{"compound": "InGaZnO₄ in a low-density amorphous state at 5.24 g/cm³", "system": "Ga atom (bonded to 4 O; 3.21 Å from the defect) at interstitial H (charge +1; as a hydroxyl; nearest metals Zn at 2.5 Å, In at 2.7 Å, Ga at 3.2 Å, Ga at 3.4 Å and Zn at 3.5 Å)", "method": "LAK on r2SCAN geometries", "remark": "such values missed their lab check; a learned potential made the glass", "quadrupole coupling C_Q of ⁷¹Ga [MHz]": -12.1}